Computed values

When Ga$_{\mathrm{Mg}}$-Ga$_{\mathrm{Mg}}$ in MgO (charge -1, spin 1/2, about C2h symmetry, nucleus: Mg with 6 O at 2.01 to 2.12 Å, 4.45 Å from the atom with the most spin, mean of 2 alike) is calculated with DD-PBE0 on HSE06 geometries (remark: this charge is never the stable one; the isotropic part lacks core polarization), the A$_{iso}$(²⁵Mg) is -2.67 MHz and the axial component b of the ²⁵Mg hyperfine tensor (A$_∥$ = A$_{iso}$ + 2b) is -0.25 MHz.